Calculated properties

formula, system, functional, remark, log10 of the rate constant (s⁻¹) for reaction from the adsorbed state at 100 °C, log10 of the rate constant (s⁻¹) for reaction from the adsorbed state at 200 °C, log10 of the rate constant (s⁻¹) for reaction from the adsorbed state at 300 °C, log10 of the rate constant (s⁻¹) for reaction from the adsorbed state at 400 °C
α-cristobalite SiO2(101) with a single-silanol surface concentration of 4.9 × 10¹⁴ cm⁻², "reaction O-H* + InEt3 → O-InEt2* + C2H6 (first ligand exchange), A_cell = 1.63 nm²", transition-state theory on HSE06-D3(BJ)//r2SCAN+rVV10, r2SCAN+rVV10 missed its lab check on barriers, 5.6, 7.0, 8.0, 8.6